According to r2SCAN+rVV10, graphene (free-standing) with a divacancy whose 4 rim atoms are O instead of C, plus one Ne atom (TS geometry for crossing the membrane) has an average in-plane outward relaxation of the nearest O atoms away from the guest of 0.13 Å.
At the r2SCAN+rVV10 level, He/SiO2 (one atom on a pristine free-standing hexagonal bilayer) (TS geometry for crossing the membrane) shows an average in-plane outward relaxation of the nearest O atoms away from the guest of 0.01 Å and an average in-plane outward relaxation of the nearest Si atoms away from the guest of 0.00 Å.
According to r2SCAN+rVV10, a single CO molecule on unsupported monolayer h-BN with a naphthalene-shaped ten-atom nanopore whose 8 edge atoms are singly H-passivated (penetration transition state, optimized defect has two distinct faces, one denoted upper) has a pore expansion (mean in-plane displacement of the nearest atoms away from the guest) of 0.10 Å.